TaCl5 adsorbed on a-SiO2 with a surface OH coverage of 4.1 per nm² (supercell area of 1.45 nm²) was studied in transition-state theory on HSE06-D3(BJ)//r²SCAN+rVV10 (remark: not checked against measurements; one patch of a glass that a learned potential made; the slab has a lower form), where its Arrhenius activation energy for molecular desorption (250 °C) equals 1.14 eV, its log10 of the rate constant for non-dissociative desorption in s⁻¹ at 150 °C equals 4.1, its log10 of the rate constant for non-dissociative desorption in s⁻¹ at 250 °C equals 6.7, its log10 of the rate constant for non-dissociative desorption in s⁻¹ at 350 °C equals 8.4 and its log10 of the rate constant for non-dissociative desorption in s⁻¹ at 450 °C equals 9.7. Within transition-state theory on optB88-vdW//r²SCAN+rVV10, tetrakis(dimethylamido)hafnium adsorbed on a full inhibitor layer of dichlorodimethylsilane (bound by SiMe2Cl2 + H* → SiC2H6Cl* + HCl; 2.6 per nm²) on NH2/NH-terminated amorphous Si3N4 (4.3 NH2/nm², 4.3 NH/nm²) (supercell area of 1.16 nm²) (remark: not checked against measurements; one patch of a glass that a learned potential made; the slab has a lower form; with estimated vibrations) is found to have an Arrhenius activation energy for molecular desorption (250 °C) of 0.91 eV, a log10 of the rate constant for non-dissociative desorption in s⁻¹ at 150 °C of 8.2, a log10 of the rate constant for non-dissociative desorption in s⁻¹ at 250 °C of 10.3 and a log10 of the rate constant for non-dissociative desorption in s⁻¹ at 350 °C of 11.7. Within transition-state theory on optB88-vdW//r²SCAN+rVV10, Mo(CO)6 adsorbed on a full inhibitor layer of methanesulfonic acid (bound by MeSO3H + OH* → CH3SO3* + H2O; 3.6 per nm²), less one molecule per cell, on a-Al2O3 with a surface OH coverage of 7.2 per nm² (supercell area of 1.11 nm²) (remark: not checked against measurements; one patch of a glass that a learned potential made; the slab has a lower form; with estimated vibrations) is found to have an Arrhenius activation energy for molecular desorption (250 °C) of 0.72 eV, a log10 of the rate constant for non-dissociative desorption in s⁻¹ at 150 °C of 7.8, a log10 of the rate constant for non-dissociative desorption in s⁻¹ at 250 °C of 9.5 and a log10 of the rate constant for non-dissociative desorption in s⁻¹ at 350 °C of 10.6. Within transition-state theory on r²SCAN+rVV10, pentakis(dimethylamido)tantalum adsorbed on a full inhibitor layer of aniline (bound by aniline → C6H6N* + ½ H2; 2.0 per nm²) on bare W(110) slab (supercell area of 1.48 nm²) (remark: not checked against measurements; with estimated vibrations) is found to have an Arrhenius activation energy for molecular desorption (250 °C) of 1.03 eV, a log10 of the desorption prefactor of the molecularly adsorbed species in s⁻¹ at 250 °C of 19.6, a log10 of the rate constant for non-dissociative desorption in s⁻¹ at 150 °C of 7.3, a log10 of the rate constant for non-dissociative desorption in s⁻¹ at 250 °C of 9.7 and a log10 of the rate constant for non-dissociative desorption in s⁻¹ at 350 °C of 11.3. HfCl4 adsorbed on a full inhibitor layer of methanesulfonic acid (bound by MeSO3H + OH* → CH3SO3* + H2O; 4.2 per nm²), less one molecule per cell, on a-HfO2 with a surface OH coverage of 6.7 per nm² (supercell area of 1.19 nm²) was studied in transition-state theory on ωB97M-V//r²SCAN+rVV10 (remark: not checked against measurements; one patch of a glass that a learned potential made; the reference layer relaxed to a lower form; with estimated vibrations), where its Arrhenius activation energy for molecular desorption (250 °C) equals 1.35 eV, its log10 of the rate constant for non-dissociative desorption in s⁻¹ at 150 °C equals 1.4, its log10 of the rate constant for non-dissociative desorption in s⁻¹ at 250 °C equals 4.5 and its log10 of the rate constant for non-dissociative desorption in s⁻¹ at 350 °C equals 6.6. Within transition-state theory on r²SCAN+rVV10, MoO2Br2 adsorbed on a full inhibitor layer of acetylacetone (enol) (bound by Hacac → C5H7O2* + ½ H2; 3.4 per nm²), less one molecule per cell, on bare TiN(100) (1.78 nm² cell) (remark: not checked against measurements; the adsorbed precursor is ionized, so this holds only at about one per cell; with estimated vibrations) is found to have an Arrhenius activation energy for molecular desorption (400 °C) of 1.03 eV, a log10 of the desorption prefactor of the molecularly adsorbed species in s⁻¹ at 400 °C of 17.0, a log10 of the rate constant for non-dissociative desorption in s⁻¹ at 250 °C of 7.0, a log10 of the rate constant for non-dissociative desorption in s⁻¹ at 400 °C of 9.3 and a log10 of the rate constant for non-dissociative desorption in s⁻¹ at 550 °C of 10.6. Tetrakis(dimethylamido)hafnium adsorbed on a full inhibitor layer of thiophene (bound by thiophene → C4H4S*; 2.5 per nm²), less one molecule per cell, on bare Ru(0001) slab (supercell area of 1.57 nm²) was studied in transition-state theory on rev-vdW-DF2//r²SCAN+rVV10 (remark: not checked against measurements; with estimated vibrations), where its Arrhenius activation energy for molecular desorption (250 °C) equals 1.27 eV, its log10 of the rate constant for non-dissociative desorption in s⁻¹ at 150 °C equals 8.5 and its log10 of the rate constant for non-dissociative desorption in s⁻¹ at 250 °C equals 11.4.